Simulation summary

Compound & Space group & Method & Computed band gap [eV] \\
\hline
hexagonal VS2 (vanadium disulfide) & P63mc & PBEsol+DMFT & 0.00 \\